BiInSe3 (space group R3m), sheet, 2 layers | PBE+D3(BJ) (remark: doubtful) | CBM depth below vacuum 4.5 eV